Zn₅S₄Te (space group I4̄); LDA; bulk modulus: 79 GPa
VPt₂Ni₂ (space group C2/m); PET-OMat-S (machine-learned potential); formation energy: -0.34 eV per atom
K4AuCl3 (space group Pm-3m); BEEF-vdW; shear modulus (Hill average): 8.05 GPa; Young's modulus (Hill average): 20.42 GPa; elastic constant C11: 33.68 GPa; elastic constant C12: 5.15 GPa; elastic constant C44: 5.38 GPa; Poisson's ratio (Hill average): 0.268
In6WO12 (space group R-3); mBJ; calculated band gap: 4.08 eV
Sc₄AlGa₃ (space group Cm); SG4; density of states within about 0.2 eV of the Fermi level: 0.984 states/eV per atom
GaAlPSb (space group R3m); MN15-L; hole mass (harmonic mean over directions): 0.193 m_e
Ca₆PtO₈ (space group Fm3̄m); PBEsol; formation energy: -2.60 eV per atom
nickel monosilicide (NiSi) (space group Fm3̄m); BEEF-vdW; density of states within about 0.2 eV of the Fermi level: 0.593 states/eV per atom; mean Fermi velocity: 8.044 10⁵ m/s; energy relative to the Pnma structure: 506.3 meV/atom